Compound & Space group & System & Theory & Remark & Result & experiment \\
\hline
Al2BiSbO8 & Immm & - & r2SCAN meta-GGA & - & electron effective mass 0.24 m₀ & - \\
monoclinic Ba$_2$MnB$_2$O$_6$ & C2/m & ferromagnetic (001) planes stacked antiferromagnetically & HSE06 hybrid DFT & - & total magnetic moment per atom 0.00 μB per atom & - \\
Nb2FeIr & P4/mmm & - & DFT (PBEsol) & doubtful & magnetocrystalline anisotropy energy (positive for an easy axis) 0.328 meV atom⁻¹; volumetric magnetocrystalline anisotropy K$_{mc}$ (positive for easy axis, negative for easy plane) 3.545 MJ/m³ & - \\
rhombohedral La$_2$CoCrO$_6$ & R$\bar{3}$ & - & PBE+U & - & maximum local spin moment 2.890 Bohr magnetons & - \\
U2N2Te & I4/mmm & - & HSE06 hybrid DFT & doubtful & calculated E$_{gap}$ 0.45 eV & - \\
As2Se3 & Pnma & - & r2SCAN+D3(BJ) & - & unit-cell parameter a 11.74 angstrom; lattice constant b 3.710 angstrom; cell parameter along the c axis 11.33 angstrom; mass density 5.203 g/cc; mean nearest-neighbor separation 2.425 angstrom & As2Se3 (amorphous): density = 4.55 g/cm³ \\
tetragonal La$_2$MnZnAs$_2$S$_2$ & P$\bar{4}$m2 & -0.5% biaxial strain parallel to (100) & PBEsol+SOC & - & total magnetic moment per atom 0.00 μB per atom & - \\
monoclinic B$_6$As$_5$Sb & Cm & +2% biaxial strain parallel to (001) & HSE06 hybrid DFT & - & calculated E$_{gap}$ 1.29 eV & - \\
trigonal Cu$_6$Hf$_2$TaAs$_6$ & P$\bar{3}$1m & +3% (11$\bar{2}$0) biaxial strain, out-of-plane dimension fixed & r2SCAN meta-GGA & - & mean density of states in a window of roughly ±0.4 eV centred on E$_F$ 0.362 states/eV per atom; strain-induced change in total energy 24.32 meV atom⁻¹; average of the two in-plane principal stresses (tension taken as positive) 7.434 GPa & - \\
tetragonal HfNbAg & I4mm & - & MACE-MPA-0 (machine-learned potential) & - & elastic stiffness constant C$_{44}$ 53.84 GPa; isotropic Poisson ratio (VRH) 0.404; polycrystalline longitudinal sound velocity 3.776 km/s; isotropic aggregate V$_S$ 1.514 km/s; Debye temperature from elastic constants 190.1 K & - \\
trigonal SnMn$_2$F$_6$ & P$\bar{3}$1m & - & MACE-MPA-0 (machine-learned potential) & - & K$_0$ 64 GPa & - \\
trigonal PbMgS$_2$ & P3m1 & at 4 GPa & DFT (PBEsol) & - & electron effective mass 0.46 m₀ & - \\
monoclinic PbCd$_3$S$_4$ & Pm & - & DFT (PBEsol) & - & atomic volume 26.6 Å³ per atom & - \\
orthorhombic Y$_3$Ni$_4$Pb$_4$ & Immm & - & DFT (PBEsol) & - & mean density of states in a window of roughly ±0.4 eV centred on E$_F$ 0.701 states/eV per atom & - \\
hexagonal Sc$_4$InGaN$_2$ & P$\bar{6}$m2 & - & BEEF-vdW & - & mean density of states in a window of roughly ±0.2 eV centred on E$_F$ 0.548 states/eV per atom & - \\
trigonal Rh$_2$Ni & P$\bar{3}$m1 & - & PBEsol+SOC & - & mean density of states in a window of roughly ±0.2 eV centred on E$_F$ 1.638 states/eV per atom; maximum local spin moment 0.392 Bohr magnetons; maximum on-site orbital magnetic moment (absolute value) 0.044 Bohr magnetons & - \\
monoclinic Ni$_3$Sn$_4$ & C2/m & -3.6% [100] uniaxial strain, lateral dimensions fixed & r2SCAN+rVV10 & doubtful: the average over energy may be far from the value at the Fermi level itself, and can even change the other way & mean density of states in a window of roughly ±0.2 eV centred on E$_F$ 0.376 states/eV per atom & - \\
monoclinic C$_8$H$_8$N$_2$O$_2$ & C2/c & at 3 GPa & BLYP+D3(BJ) & - & calculated E$_{gap}$ 2.31 eV & - \\
LuFeNO & P4/mmm & - & DFT (PBEsol) & - & ΔH$_f$ -1.43 eV/atom & - \\
monoclinic Ag$_2$C$_2$N$_2$SeS & Pm & - & r2SCAN meta-GGA & doubtful: it includes the strain energy of another functional's geometry & ΔH$_f$ 0.24 eV/atom & - \\
tetragonal Ru$_2$NiAl & P4/mmm & - & HSE06 hybrid DFT & doubtful: it includes the strain energy of another functional's geometry & ΔH$_f$ -0.29 eV/atom & - \\
tetragonal CrCo$_4$Ga$_3$ & P4/mmm & at 4 GPa & DFT (PBEsol) & - & unit-cell parameter a 2.824 angstrom; cell parameter along the c axis 11.22 angstrom; mass density 9.226 g/cc; mean nearest-neighbor separation 2.432 angstrom; shortest Cr–neighbor distance in the first coordination shell 2.406 angstrom; largest Cr–ligand distance in the first coordination shell 2.406 angstrom & - \\
PuSi3 & Pm-3m & - & HSE06 hybrid DFT & not the ground state; doubtful & lowest optical-branch frequency at the BZ center (negative for an imaginary mode) 79.82 cm⁻¹ & - \\
trigonal VTi$_2$Si$_3$C$_6$ & P3m1 & - & PET-OMat-S (machine-learned potential) & - & atomic volume 11.6 Å³ per atom & - \\
monoclinic CoRuAs$_2$ & P2$_1$/m & lattice fixed to that of CoRuP$_2$ & DFT (PBEsol) & - & mean density of states in a window of roughly ±0.2 eV centred on E$_F$ 0.390 states/eV per atom & - \\
K2LaYO4 & P2/m & - & r2SCAN meta-GGA & - & photon energy at which the absorption coefficient reaches 10 μm⁻¹ 4.856 eV; reflectance R at λ = 589 nm 9.898 %; refractive index at a wavelength of 589 nm 1.918; imaginary part of the refractive index at 589 nm 0.000; refractive index at a wavelength of 193 nm 2.279; imaginary part of the refractive index at 193 nm 0.662 & - \\
Ta2MoSe4Te2 & P3m1 & +4.5% biaxial strain in the (0001) plane, other dimensions held & r2SCAN+rVV10 & - & mean nearest-neighbor separation 2.675 angstrom; shortest Te–neighbor distance in the first coordination shell 2.740 angstrom; largest Te–ligand distance in the first coordination shell 2.741 angstrom & - \\
tetragonal Cr$_8$N & P4$_2$/mnm & - & PET-OMat-S (machine-learned potential) & - & elastic stiffness constant C$_{44}$ 104.3 GPa; isotropic Poisson ratio (VRH) 0.280; polycrystalline longitudinal sound velocity 6.966 km/s; isotropic aggregate V$_S$ 3.848 km/s; Debye temperature from elastic constants 573.8 K & - \\
MgGa2SnN4 & Pmm2 & -3.6% uniaxial strain along [010], other dimensions held & DFT (PBEsol) & - & strain-induced change in total energy 15.09 meV atom⁻¹; uniaxial tensile stress (negative in compression) -10.74 GPa & - \\
Sr2Cu3O5 & Immm & -1.5% biaxial strain in the (001) plane & r2SCAN meta-GGA & - & largest O–ligand distance in the first coordination shell 2.157 angstrom; ε$_{zz}$ (z normal to the (001) plane) 1.371 % & - \\
triclinic C$_4$H$_6$N$_2$O$_4$ & P$\bar{1}$ & at 2 GPa & DFT-LDA & - & electron effective mass 4.59 m₀ & - \\
tetragonal Hf$_3$FeRh$_2$ & P4/mmm & +2.4% (001) biaxial strain, out-of-plane dimension fixed & r2SCAN meta-GGA & doubtful & total magnetic moment per atom 0.20 μB per atom & - \\